Calculated properties

formula & symmetry & system & method & remark & result \\
\hline
In3Ga2P5 & R3m & +0.75% uniaxial strain along [11-20] & PET-OMat-S (machine-learned potential) & - & E(ε) − E(0) 0.357 meV/atom; uniaxial normal stress (compression negative) 0.655 GPa \\
LiNbO$_3$ & C2/m, #12 & ε_[100] = -0.8%, uniaxial & MACE-MPA-0 (machine-learned potential) & - & E(ε) − E(0) 0.382 meV/atom; uniaxial normal stress (compression negative) -1.158 GPa \\
AgInCr$_2$O$_8$ & I$\bar{4}$, #82 & (001) biaxial strain, ε$_∥$ = +1.6%, ε$_⊥$ = 0 & DFT-PBE & doubtful & E(ε) − E(0) 3.624 meV/atom; average in-plane normal stress (+ tensile, − compressive) 3.337 GPa \\
ThGeO4 & I41/a & +1.5% biaxial strain in the (001) plane & DFT-r2SCAN & - & E(ε) − E(0) 5.498 meV/atom; average in-plane normal stress (+ tensile, − compressive) 4.537 GPa \\
ordered Sc$_{0.5}$In$_{0.5}$N & R$\bar{3}$m, #166 & ε$_{biax}$ = +3% in the (11$\bar{2}$0) plane & DFT-PBE & - & E(ε) − E(0) 24.42 meV/atom; average in-plane normal stress (+ tensile, − compressive) 10.44 GPa \\
CrWN$_2$ & P$\bar{3}$m1, #164 & ε_[0001] = -1%, uniaxial & SevenNet-l3i5 (machine-learned potential) & - & E(ε) − E(0) 2.648 meV/atom; uniaxial normal stress (compression negative) -8.991 GPa \\
AlTiGeN & P$\bar{6}$m2, #187 & ε$_{biax}$ = -3% in the (0001) plane & rev-vdW-DF2 & - & E(ε) − E(0) 20.46 meV/atom; average in-plane normal stress (+ tensile, − compressive) -6.870 GPa \\
cubic BaSnO$_3$ & - & ε$_{biax}$ = +3% in the (111) plane & DFT-PBE & - & E(ε) − E(0) 20.82 meV/atom; average in-plane normal stress (+ tensile, − compressive) 7.421 GPa \\